Computed values

Task: estimate the ωB97M-V//ωB97X-D3(BJ) result for the gas-phase dissociation WCl5(OH)⁻ → WCl5 + OH⁻ (remark: not checked against measurements; far from the other functionals).
Answer: dissociation energy at 0 K 5.18 eV

Q: What does r²SCAN give for NiAl (Pm-3m, cubic) (tensile loading in the [100] direction, uniaxial stress state)?
A: The transverse strain (perpendicular to the load and to [010], at 1% tensile strain) is -0.4 %, the transverse strain (perpendicular to the load and to [010], at 2.5% tensile strain) is -1.0 %, the transverse strain (perpendicular to the load and to [010], at 5% tensile strain) is -1.9 %, the transverse strain (perpendicular to the load and to [010], at 7.5% tensile strain) is -2.8 %, the transverse strain (perpendicular to the load and to [010], at 10% tensile strain) is -3.8 % and the transverse strain (perpendicular to the load and to [010], at 12.5% tensile strain) is -4.7 %.

Q: What does r2SCAN ΔSCF on r2SCAN+rVV10 geometries give for a C atom (bonded to 2 H, O and C) of intact adsorbed EtOH on clean Cu(100) (adsorbed at an areal density of 0.99/nm²)?
A: The core-level C 1s binding energy (from the Fermi level, calibrated to one measured line) is 286.64 eV.

Task: estimate the harmonic transition-state theory on RPBE//rev-vdW-DF2 result for AlH3Cl* + RuCl3* → RuHCl3* + AlH2Cl* on Ru(0001) (remark: only an estimate, as no saddle converged).
Answer: log10 of the forward rate constant in s⁻¹ (200 °C, per site at unit coverages) 4.3, log10 of the forward rate constant in s⁻¹ (300 °C, per site at unit coverages) 5.7, log10 of the forward rate constant in s⁻¹ (400 °C, per site at unit coverages) 6.6 and log10 of the backward rate constant in s⁻¹ (300 °C, per site at unit coverages) 5.2

Task: estimate the rev-vdW-DF2 result for CCHCHO(a) → CCHCO(a) + H(a) on the Co(0001) facet.
Answer: C-H distance in the transition state (breaking bond) 1.58 Å, magnitude of the transition state's imaginary frequency (rigid slab) 761 cm-1, net Bader charge on the adsorbate in the transition state -1.11 e and zero-point correction to the forward barrier -0.17 eV

Task: estimate the optB88-vdW//rev-vdW-DF2 result for the reaction Sc(Me-amd)2* + H* → Sc(Me-amd)* + HMe-amd* on Al/Sc-terminated Al3Sc(111) (HMe-amd: N,N'-dimethylacetamidine, Me-amd: N,N'-dimethylacetamidinate) (remark: this method puts whole depositions too far uphill).
Answer: reaction energy (each species adsorbed separately) 1.22 eV

Task: estimate the HSE06 result for a substitutional vanadium impurity at the Zn site in wurtzite ZnO (P63mc, hexagonal) (charge +2, spin 1/2, about Cs symmetry, nucleus: O with 1 V at 1.82 Å and 3 Zn at 2.10 Å, 1.82 Å from the atom with the most spin).
Answer: principal ¹⁷O hyperfine value (smallest in size) 8.25 MHz, principal ¹⁷O hyperfine value (middle in size) 10.2 MHz, principal ¹⁷O hyperfine value (largest in size) -11.3 MHz and core-polarization part of the isotropic ¹⁷O hyperfine coupling 0.88 MHz

Q: What does r2SCAN+rVV10 give for distorted cubic TaN(100), bare, with adsorbed H2 (adsorbed as the whole molecule, 0.65 per square nanometre) (remark: this method missed its lab check; the thin slab distorts; the surface is metastable, as it has a lower form)?
A: The adsorption energy (negative if bound) is -0.17 eV.

Task: estimate the CCSD(T)//ωB97X-D3(BJ) result for gaseous C2F5CN (name: pentafluoropropionitrile).
Answer: vertical ionization energy 14.08 eV

Task: estimate the DD-r2SCAN result for a Cl_{C}-H_{i} pair in 4H-SiC (charge-state-specific ground-state geometry) (remark: not checked against measurements).
Answer: transition level above valence band (+2/+1) 2.34 eV, pressure coefficient of the transition level's height above the valence band (+2/+1) 8 meV/GPa and pressure coefficient of the transition level's depth below the conduction band (+2/+1) -5 meV/GPa

Q: What does transition-state theory on r2SCAN+rVV10 give for the reaction O-H* + MoO2Cl2 → O-MoO2Cl* + HCl at a full inhibitor layer of 2,2,6,6-tetramethyl-3,5-heptanedione (enol) (bound by Hthd + OH* → C11H19O2* + H2O; 1.8 per nm²), less one molecule per cell, on a-Al2O3 (7.2 OH/nm²) (in-plane cell area 1.11 nm², pressure of the gas 10 Pa) (remark: not checked against measurements; one patch of a glass that a learned potential made; the slab has a lower form; with estimated vibrations)?
A: The Arrhenius activation energy of the reaction from the adsorbed state (400 °C) is 0.67 eV, the log10 of the prefactor of the reaction from the adsorbed state in s⁻¹ (400 °C) is 13.2, the log10 of the rate constant of the reaction from the adsorbed state in s⁻¹ (400 °C) is 8.2, the log10 of the reverse rate constant in s⁻¹ (400 °C) is 10.6, the Arrhenius activation energy of desorption of the gaseous product (400 °C) is 0.42 eV and the log10 of the prefactor of desorption of the gaseous product in s⁻¹ (400 °C) is 15.4.

Task: estimate the ωB97X-D3(BJ) result for gaseous BH2Et (name: ethylborane).
Answer: zero-point energy 2.315 eV

Q: What does transition-state theory on rev-vdW-DF2//r2SCAN+rVV10 give for bis(cyclopentadienyl)ruthenium adsorbed on w-CoO(0001) with a bridging OH density of 5.7 × 10¹⁴ cm⁻² (Co native oxide model) (in-plane cell area 1.40 nm², pressure of the gas 10 Pa) (remark: not checked against measurements; this method nearly closes the oxide's gap)?
A: The log10 of the equilibrium fractional coverage by the intact molecule, ignoring reactions (250 °C) is -7.7.

Q: What does harmonic transition-state theory on optB88-vdW//rev-vdW-DF2 give for ring cleavage of surface-bound cyclo[C(C)CHCHCHCHCH] to give the open-chain species CHCHCHCHCHCC* on Mo(110) (remark: the same calculation in rev-vdW-DF2 missed its lab check on barriers)?
A: The log10 of the forward rate constant in s⁻¹ (200 °C) is 5.2, the log10 of the forward rate constant in s⁻¹ (300 °C) is 6.6, the log10 of the forward rate constant in s⁻¹ (400 °C) is 7.6 and the log10 of the backward rate constant in s⁻¹ (300 °C) is 2.9.

Task: estimate the ωB97M(2) with measured sublimation enthalpies and rev-vdW-DF2's formation energy of the solid result for the reaction IrH(PF3)4(g) + Al(C2H5)3(g) → IrAl(s) + 4 PF3(g) + 3 C2H4(g) + 2 H2(g) (remark: the same calculation in ωB97M-V missed its lab check).
Answer: reaction enthalpy at 298 K 3.75 eV

Task: estimate the PBEsol result for the band of the N-H stretch of NH bonded to two Si (3 modes per cell) on amorphous Si3N4 with 4.3 F and 4.3 NH per nm² (cell covering 1.2 square nanometres) (remark: one small patch, and a learned potential made the glass).
Answer: mean length of the stretching bonds 1.021 Å

Q: What does RPBE-D3//r2SCAN+rVV10 give for Si(nPr)Cl3 adsorbed on amorphous HfO2 with 6.7 OH per nm² (adsorbed as the whole molecule, 0.84 per square nanometre) (remark: not checked against measurements; one small patch, and a learned potential made the glass; at best metastable, as a reacted form is lower in r2SCAN+rVV10)?
A: The adsorption energy (negative if bound) is -0.96 eV.

Q: What does r²SCAN give for Y_{Zn} in ordered inverse spinel Zn2SnO4 (P4122, tetragonal) (substitutional on Wyckoff letter c (multiplicity 4), oxygen coordination number 4, mean neighbour distance 1.99 Å)?
A: The Bader charge of the Y atom (defect charge +1) is 2.23 e.

Task: estimate the scalar-relativistic r2SCAN result for an isolated pair of neutral Zn and Y atoms (lowest electronic state found, head-on collision, by centre-of-mass energy) (remark: not checked against measurements).
Answer: distance of closest approach (at 1 eV) 2.185 Å, distance of closest approach (at 3 eV) 1.956 Å, distance of closest approach (at 10 eV) 1.643 Å, distance of closest approach (at 30 eV) 1.352 Å, distance of closest approach (at 100 eV) 1.057 Å and distance of closest approach (at 300 eV) 0.818 Å

Task: estimate the HSE06 (relaxed in HSE06) result for N_O in amorphous In-Ga oxide (In:Ga = 2:1) (4-fold O site, pre-defect In–O distances 2.14/2.16/2.20/2.38 Å) (remark: a learned potential made the glass; not checked against measurements, and a related check on crystals missed; the RPA puts such levels lower in energy; one site in one model).
Answer: transition level below conduction band (+1/-1) 0.65 eV

Q: What does ωB97M-V//ωB97X-D3(BJ) give for OH⁻ formation from gaseous SiH(OH) by electron-induced ion-pair dissociation, leaving SiH⁺ (remark: not checked against measurements)?
A: The thermochemical threshold energy at 0 K is 11.20 eV.

Task: estimate the HSE06 on r2SCAN geometries result for an O atom (bonded to 1 In, 1 Ga and 2 Zn; 3.49 Å from the defect) at interstitial H (charge +1; as a hydroxyl; nearest metals Zn at 2.5 Å, In at 2.6 Å, Ga at 2.7 Å, In at 2.8 Å and Zn at 2.9 Å) in non-crystalline In–Ga–Zn oxide with [In]:[Ga]:[Zn] = 1:1:4 (remark: such values missed their lab check; a learned potential made the glass).
Answer: quadrupole coupling C_Q of ¹⁷O 2.58 MHz

Task: estimate the ωB97M-V/C-PCM//B3LYP-D4 result for the H3O⁺-assisted cleavage of the Si–N bond of Si(NH2)3-NHSi(OH)3 (a Si3N4 model cluster) by HF in water (3 extra explicit H2O, [preassociated etchant] = 1 M, associative mechanism) (remark: this method missed its lab check).
Answer: Gibbs energy of the eighth transition state relative to the separated reactants (Si-N breaks, 25 °C) -108.3 kJ/mol and Gibbs energy of the product complex relative to the separated reactants (25 °C) -198.5 kJ/mol

Task: estimate the PBEsol on rescaled r2SCAN geometries result for a freestanding nanowire (growth direction [100], diameter 0.62 nm) of W (Im-3m, cubic) (6-atom repeat unit) (remark: this method missed its lab check on elements' work functions).
Answer: work function 4.05 eV

Task: estimate the r²SCAN result for Cl interstitial in amorphous InGaZnO4 (charge -1, as a chloride ion, with Cl bonded to Ga at 2.35 Å, Zn at 2.54 Å) (remark: a learned potential made the glass).
Answer: highest harmonic wavenumber of the defect's atoms, with the host held 242 cm-1 and Bader charge of that Cl -0.67 e

Task: estimate the LDA result for polar orthorhombic (Pca21) Hf0.5Zr0.5O2 with Gd on 6.25% of the cation sites and compensating vacancies on 1.56% of the O sites ((001) film at -1% biaxial strain, one quasi-random Hf15Zr15Gd2O63 cell, uniform polarization reversal with the polar and spacer layers swapping roles) (remark: not checked against measurements).
Answer: switching barrier 44.2 meV per formula unit, energy of the reversed state relative to the start, with the dopants left in place 23.4 meV per formula unit and spontaneous polarization (half the charge switched along c) 53.2 μC/cm²

Task: estimate the LC-ωPBE-D3(BJ)/SMD//B3LYP-D4 result for aqueous Ge-Si scission with HF2⁻ as the etching species (Ge(SiH3)F2-SiH3 cluster for SiGe) (3 added explicit waters, c(etchant) = 1 mol/L, along the associative path) (remark: this method missed its lab check).
Answer: Gibbs energy of the reactant complex relative to the separated reactants (25 °C) 16.7 kJ/mol, Gibbs energy of the first transition state relative to the separated reactants (Ge-O forms and 2 H transfers, 25 °C) 59.0 kJ/mol, Gibbs energy of the first intermediate relative to the separated reactants (adduct, 25 °C) 40.7 kJ/mol, Gibbs energy of the second transition state relative to the separated reactants (Ge-F forms, Ge-O breaks and H transfer, 25 °C) 64.2 kJ/mol, Gibbs energy of the second intermediate relative to the separated reactants (adduct, 25 °C) 16.1 kJ/mol and Gibbs energy of the third transition state relative to the separated reactants (Ge-F forms and H transfer, 25 °C) 91.7 kJ/mol

Q: What does one-shot HSE06 on r2SCAN+rVV10 orbitals and geometries give for a free-standing ZrO2 slab (parent phase: polar orthorhombic Pca21, orientation: (011), cation layers: 8) (polar c axis, 1×2 supercell, 1 OH⁻ adsorbed on the positive surface and as many H⁺ on the negative surface per 76 Å² cell) (remark: not checked against measurements; sensitive to the arrangement of H; the k-mesh can miss a band edge)?
A: The ionisation energy (polarization's positive face) is 7.18 eV, the ionisation energy (polarization's negative face) is 7.27 eV, the electron affinity (polarization's positive face) is 1.99 eV, the electron affinity (polarization's negative face) is 2.08 eV and the theoretical band gap (counting any surface states) is 5.2 eV.

Task: estimate the a collision-limit estimate on PBE0-D3(BJ) result for the gas-phase reaction W(vtms)(CO)5 → W(CO)5 + SiMe3(vinyl) (vtms: vinyltrimethylsilane) (remark: not checked against measurements).
Answer: log10 of an upper bound on the high-pressure rate constant in s⁻¹ (200 °C) 3.5, log10 of an upper bound on the high-pressure rate constant in s⁻¹ (300 °C) 6.4 and log10 of an upper bound on the high-pressure rate constant in s⁻¹ (400 °C) 8.3

Task: estimate the r²SCAN result for a Ga atom (bonded to 4 O; 3.41 Å from the defect) at interstitial H (charge +1; as a hydroxyl; nearest metals Ga at 2.4 Å, Ga at 2.6 Å, Ga at 2.6 Å, Ga at 3.1 Å and Ga at 3.4 Å) in amorphous Ga2O3 (remark: not checked against measurements; a learned potential made the glass; includes a lasting rearrangement of the glass; without the cell's charged background, about 0.2 eV higher per unit of positive charge; with the core hole its sign may differ).
Answer: initial-state Ga 1s binding-energy shift (relative to its element's mean in the defect-free film) -0.04 eV and initial-state Ga 1s binding-energy shift (relative to the same atom without the defect) 0.09 eV

Task: estimate the HSE06 ΔSCF on r2SCAN+rVV10 geometries result for a C atom (in C6H15O3Si; bonded to 2 H, O and C; one of 3 alike) of the adsorbed product of the step O-H* + Si(OEt)4 → O-Si(OEt)3* + EtOH on (101) face of alpha-cristobalite SiO2 carrying 4.9 hydroxyls per square nanometre as single silanols (adsorbed at an areal density of 0.61/nm²) (remark: its lab check passed, but had no case like this; the product may have lower forms).
Answer: core-level C 1s binding energy (from the vacuum level of the adsorbate-free surface, calibrated to one measured line) 292.25 eV

Q: What does HSE06 on r2SCAN geometries give for an In atom (bonded to 5 O; 3.05 Å from the defect) at an O vacancy holding two H (charge +2; as one H on metal and a hydroxyl; the missing O was bonded to 3 In; nearest metals In at 2.1 Å, In at 2.5 Å, Zn at 2.8 Å, In at 2.9 Å and Zn at 3.4 Å) in amorphous In-Ga-Zn oxide (In:Ga:Zn = 4:2:3) (remark: such values missed their lab check, which had only other elements; a learned potential made the glass)?
A: The quadrupole coupling C_Q of ¹¹⁵In is 333 MHz.